{"compound": "amorphous SiO2 with 4.1 OH/nm²", "system": "tetrakis(dimethylamido)hafnium adsorbed on a full inhibitor layer of butylphosphonic acid (bound by BuPO3H2 + OH* → PC4H10O3* + H2O; 3.4 per nm²), 1.45 nm² cell", "method": "transition-state theory on r²SCAN+rVV10", "remark": "not checked against measurements; one patch of a glass that a learned potential made; the slab has a lower form; with estimated vibrations", "log10 of the molecular desorption rate constant in s⁻¹ at 150 °C": 12.3}
{"compound": "C", "space_group": "Fd-3m, #227", "system": "Ni_C defect, in its lowest form at each charge", "method": "r²SCAN", "remark": "the spin is unsure", "algebraically smallest eigenvalue of Pij, the elastic dipole tensor, in the 0 charge state (positive if the crystal expands) [eV]": 14.5, "middle principal value of the elastic dipole tensor Pij at q = 0 (positive = expands the crystal) [eV]": 27.7, "highest principal component of the elastic dipole tensor, P_max (charge state 0, positive for expansion of the host) [eV]": 27.7}
{"compound": "wurtzite ZnO", "space_group": "P63mc", "system": "F on O's site next to a vacancy of Zn, charge 0, spin 1/2, about C1 symmetry, nucleus: O with 3 Zn at 2.00 to 2.01 Å, with the most spin", "method": "HSE", "¹⁷O A-tensor eigenvalue of smallest magnitude [MHz]": 69.9, "intermediate-magnitude principal value of the ¹⁷O hyperfine tensor [MHz]": 70.1, "¹⁷O HFC principal value Aii (greatest in magnitude) [MHz]": -305, "core-polarisation term of the isotropic ¹⁷O HFCC [MHz]": 108}
{"compound": "2H-AlN", "system": "Sc_Al defect, neutral, 1e20 defects/cm³", "method": "HSE06 (partly with r²SCAN force constants) + T-matrix and Boltzmann transport", "remark": "the same calculation in r2SCAN missed its lab check", "⟨τph-def⁻¹⟩ at 2 THz (IFC perturbation only) [ns⁻¹]": 0.29, "⟨τph-def⁻¹⟩ at 3 THz (IFC perturbation only) [ns⁻¹]": 1.6, "⟨τph-def⁻¹⟩ at 4 THz (IFC perturbation only) [ns⁻¹]": 6.5, "⟨τph-def⁻¹⟩ at 6 THz (IFC perturbation only) [ns⁻¹]": 77, "⟨τph-def⁻¹⟩ at 8 THz (IFC perturbation only) [ns⁻¹]": 52, "⟨τph-def⁻¹⟩ at 12 THz (IFC perturbation only) [ns⁻¹]": 12}